At the TPSS level, Mg2NiS4 (Cmmm) (remark: doubtful: the gap is so narrow that the bands may be inverted) shows a directionally averaged hole effective mass (harmonic mean) of 1.202 m_e.
According to PBEsol, KBaHgSb (F-43m) has a directionally averaged hole effective mass (harmonic mean) of 0.393 m_e.
According to r2SCAN, Cd4Se3Te (Cm) has a directionally averaged hole effective mass (harmonic mean) of 0.260 m_e.
According to LDA, LiZnCl3 (Cmc2_1, orthorhombic) has a directionally averaged hole effective mass (harmonic mean) of 1.196 m_e.
At the rev-vdW-DF2 level, Sb2H8IBr (P4mm, tetragonal) shows a directionally averaged hole effective mass (harmonic mean) of 0.573 m_e, a G_Hill of 8.93 GPa, an isotropic Young's modulus in the Voigt–Reuss–Hill (VRH) scheme of 22.89 GPa, a max. Γ phonon freq. (computed cell) of 1909 cm^-1, an energy of mixing ΔE_mix (reference states: SbH4Br and SbH4I, both in space group P4/nmm) of 4.855 meV/atom and a VRH Poisson's ratio of 0.281.
According to PBEsol, Tl2LiAgIBrCl2 (Pmm2, orthorhombic) has a directionally averaged hole effective mass (harmonic mean) of 0.427 m_e and a max. Γ phonon freq. (computed cell) of 261.1 cm^-1.
According to PBEsol+D3(BJ), LiAuHg4In2S8 (Pm) has a directionally averaged hole effective mass (harmonic mean) of 1.794 m_e.
At the r2SCAN level, Pb4STe2Se (I4/mmm, tetragonal) shows a directionally averaged hole effective mass (harmonic mean) of 0.157 m_e.
At the r²SCAN+D3(BJ) level, an atomically thin sheet of LuScS2Br2 (Pmm2, orthorhombic) (1 layer) (remark: doubtful) shows a directionally averaged hole effective mass (harmonic mean) of 0.472 m_e.
At the LDA level, an atomically thin sheet of GeBi2S4 (R-3m, rhombohedral) (1 layer) shows a directionally averaged hole effective mass (harmonic mean) of 0.882 m_e.
At the OFR2 level, TaCl3Br (C2/m, monoclinic) (remark: doubtful) shows a directionally averaged hole effective mass (harmonic mean) of 8.608 m_e.
According to r²SCAN+rVV10+SOC, AuSbTe (C2/c, monoclinic) (remark: doubtful) has a directionally averaged hole effective mass (harmonic mean) of 0.210 m_e.
At the mBEEF level, Rb2HgGeSe4 (I-4, tetragonal) shows a directionally averaged hole effective mass (harmonic mean) of 1.004 m_e.
According to PBEsol, Al4PAs2Sb (I-4) has a directionally averaged hole effective mass (harmonic mean) of 0.245 m_e.
At the HLE17 level, SrAgO2 (C2/m, monoclinic) (remark: doubtful) shows a directionally averaged hole effective mass (harmonic mean) of 0.846 m_e.
According to r2SCAN, BeCdHgS3 (P3m1, trigonal) has a directionally averaged hole effective mass (harmonic mean) of 0.412 m_e.
At the r²SCAN+rVV10 level, LaAuO3 (P2_1/m, monoclinic) shows a directionally averaged hole effective mass (harmonic mean) of 1.860 m_e.
According to HSE06, an atomically thin sheet of Ge2ZrF8 (C2/m, monoclinic) (2 layers) (remark: doubtful) has a directionally averaged hole effective mass (harmonic mean) of 1.593 m_e.
According to r2SCAN, In6Al3GaP2As8 (C2, monoclinic) has a directionally averaged hole effective mass (harmonic mean) of 0.153 m_e and an energy of mixing ΔE_mix (reference states: In3Al2PAs4 and In3Ga2PAs4, both in space group Imm2) of -1.152 meV/atom.
According to LDA, Be3HgTeS3 (R3m) has a directionally averaged hole effective mass (harmonic mean) of 0.311 m_e.
According to HSE06, Rb2AsOF5 (I4mm, tetragonal) (remark: doubtful) has a directionally averaged hole effective mass (harmonic mean) of 4.779 m_e.
At the r2SCAN level, Mg2SeTe (P4/mmm, tetragonal) shows a directionally averaged hole effective mass (harmonic mean) of 0.383 m_e.
According to PBEsol, KNa2P (Pmmn, orthorhombic) (remark: doubtful: the gap is so narrow that the bands may be inverted) has a directionally averaged hole effective mass (harmonic mean) of 0.224 m_e.
According to N12, Pb5SSe4 (I4/m, tetragonal) has a directionally averaged hole effective mass (harmonic mean) of 0.143 m_e.
According to r2SCAN, Mg2AgGaS4 (I-42m, tetragonal) has a directionally averaged hole effective mass (harmonic mean) of 2.005 m_e and a median optical transition energy E_med of 7.043 eV.
At the mTASK level, an atomically thin sheet of Nb2Mo2O11 (R-3m, rhombohedral) (1 layer) (remark: doubtful) shows a directionally averaged hole effective mass (harmonic mean) of 1.563 m_e.
At the rVV10 level, Rb2CdSnCl6 (R-3, rhombohedral) shows a directionally averaged hole effective mass (harmonic mean) of 0.852 m_e.
At the r2SCAN level, rock-salt MgSe (Fm-3m) shows a directionally averaged hole effective mass (harmonic mean) of 0.402 m_e, a G_Hill of 46.58 GPa, an isotropic Young's modulus in the Voigt–Reuss–Hill (VRH) scheme of 113.2 GPa, an elastic stiffness c11 of 124.8 GPa, an elastic stiffness c12 of 37.02 GPa and an elastic stiffness c44 of 48.46 GPa.
According to EV93, In2V2O7 (C2/m) (remark: doubtful: the gap is so narrow that the bands may be inverted) has a directionally averaged hole effective mass (harmonic mean) of 1.377 m_e.
According to v2-sregTM, Hf2RuPdBi2 (I-42d, tetragonal) has a directionally averaged hole effective mass (harmonic mean) of 0.317 m_e.
At the LAK level, SrPb2Te3 (P-3m1, trigonal) shows a directionally averaged hole effective mass (harmonic mean) of 0.267 m_e.
According to r2SCAN, Tl5BiTe4 (C2/m, monoclinic) has a directionally averaged hole effective mass (harmonic mean) of 0.268 m_e.